First-principles data

[HSE06] Pca2₁ Hf₀.₅Zr₀.₅O₂ with 6.25% Lu on cation sites, compensated by vacancies on 1.56% of O sites, zero pressure, one Hf₁₅Zr₁₅Lu₂O₆₃ SQS (remark: not checked against measurements): bulk modulus K (VRH) = 210 GPa, Hill average of the shear modulus, μH = 105 GPa
[r2SCAN+rVV10] polar orthorhombic (Pca21) Hf0.5Zr0.5O2 with Mn on 6.25% of the cation sites and compensating vacancies on 3.12% of the O sites, stress-free, one quasi-random Hf15Zr15Mn2O62 cell (remark: not checked against measurements): bulk modulus K (VRH) = 208 GPa, Hill average of the shear modulus, μH = 100 GPa